Simulation summary

Compound, Symmetry, Case, Functional, Remark, Result
AlGaP2, R3m, temperature: 300, r²SCAN, -, "max. principal κ_L (300 K, BTE, r2SCAN) 60.06 W m-1 K-1; isotopically pure average lattice thermal conductivity at 300 K (r2SCAN, BTE) 56.70 W m-1 K-1; 4ph scattering rate Γ_4ph normalised by the total rate for heat-carrying modes at 300 K (BTE with r2SCAN force constants) 6.0 %; phonon mean-free-path at a normalised accumulated thermal conductivity of 0.5 at 300 K (Peierls–Boltzmann equation, r²SCAN) 379.0 nm; BTE-calculated LTC along the a axis at 300 K using r2SCAN 60.06 W m-1 K-1; κ_ph(300 K) parallel to b from the Peierls–Boltzmann equation at the r²SCAN level 60.06 W m-1 K-1"
Mg4Se3S, P-43m, temperature: 300, HSE, -, HSE06 lattice thermal conductivity κ_lat in the c direction at 300 K from the phonon Boltzmann equation 16.60 W m-1 K-1
Hg4Rb, I4/mmm, -, r²SCAN, -, atomic volume 32.0 Å³/atom
CoS5Zn4, I-4, -, r²SCAN, -, max. atomic moment 2.36 μ_B; magnetic polarization J 0.00 T; FM stabilisation energy against the most favourable competing order -3 meV per magnetic atom
GaIn3O6, R3, carriers: electrons, a thermal average over PBEsol's bands (fitted to HSE06's), -, "m*_cond (electrons, HSE06 bands) 0.223 mₑ"
KS2Sn, R-3m, -, r²SCAN, -, net spin moment 0.00 Bohr magnetons per atom
sodium cobalt oxide, P6_3mc, -, r2SCAN+U, -, atomic volume 9.4 Å³/atom
Cd11Na, I4_1/amd, -, r²SCAN, -, mass density 7.56 g/cm3; energy relative to competing phases 8 meV/atom; E_coh 1.12 eV/atom; density of states at the Fermi energy 0.23 per eV per atom
nickel nitrate, Pa-3, -, r2SCAN+U, -, shear modulus G 19 GPa; E-modulus 50 GPa
(001) As2KPZn4 surface, P4/mmm, another cut, r²SCAN, may be polar, surface energy γ 0.70 J m⁻²
Li2ZnSeS, P3m1, -, r²SCAN, -, formation energy -1.22 eV/atom
Cl6TiV2, P-31m, "temperature: 300, grain: 20", Boltzmann equation in r2SCAN+U+rVV10, -, "mean relative phonon linewidth at 300 K (BTE, r2SCAN+U) 0.96 %; wave-like tunneling fraction of the lattice thermal conductivity at 300 K from the Boltzmann transport equation with r2SCAN+U 2.07 %"
(110) CCa4OPb2Tb2 surface, P4/mmm, -, r²SCAN, -, surface energy γ 1.06 J m⁻²
SrPbNdCoTi2O9, Ima2, -, HSE, 4f levels left out, theoretical VBM–CBM gap 2.47 eV
KTa2Co2BiSb2, P3m1, temperature: 300, "Boltzmann equation in PET-MAD, on a structure that the potential relaxed and DFT didn't", -, "MLIP-BTE ⟨κ_lat⟩ at 300 K 4.05 W m-1 K-1; BTE-calculated κ_latt in the direction of easiest heat flow at 300 K (ML interatomic potential) 5.48 W m-1 K-1; LTC in the most thermally resistive direction at 300 K from the phonon Boltzmann equation with MLIP force constants 1.18 W m-1 K-1; anisotropy factor κ_lat(max)/κ_lat(min) at T = 300 K from the BTE with MLIP force constants 4.64; average lattice thermal conductivity without isotope scattering at 300 K from the Boltzmann transport equation with a machine-learned interatomic potential 4.09 W m-1 K-1; phonon ⟨Γ/ω⟩ at 300 K (MLIP, BTE) 0.90 %"
B2O47Si18Zn8, C2, -, r²SCAN, -, static dielectric constant 4.5